Calculated properties

Q: What does r2SCAN+rVV10 give for AuSbF₈ (P-1)?
A: The formation enthalpy is -1.90 eV atom⁻¹.

Task: estimate the DFT-HSE06 result for CuNaSe₂ (I-4m2).
Answer: formation enthalpy -0.51 eV atom⁻¹

Q: What does r2SCAN+U give for UAlBa₂O₆ (Fm-3m)?
A: The formation enthalpy is -3.44 eV atom⁻¹.

Task: estimate the r2SCAN+rVV10 result for MoBaO₃Br₂ (P3m1).
Answer: formation enthalpy -2.12 eV atom⁻¹

Task: estimate the r2SCAN+D4 result for OH₂I₂ (P2₁) (ISPIN = 1).
Answer: formation enthalpy -0.56 eV atom⁻¹

Q: What does DFT-r2SCAN give for Co₄TaHf (F-43m)?
A: The formation enthalpy is -0.15 eV atom⁻¹.

Q: What does r2SCAN+rVV10 give for BaH2 (Pnma)?
A: The formation enthalpy is -0.66 eV atom⁻¹.
When BaH2 (Pnma) is measured, the formation enthalpy is -40.9 kcal/mol, or -0.591 eV/atom (298 K).

Task: estimate the r2SCAN0 result for LiYF4 (Cmcm).
Answer: formation enthalpy -4.08 eV atom⁻¹